Calculated properties

When the Fe4Al (121) surface [I4/m, No. 87] is calculated with DFT (r2SCAN), the surface energy is 2.2 J/m².

We ran HSEsol on LaGaTe2 [R-3m] and found that its calculated band gap is 0.6 eV.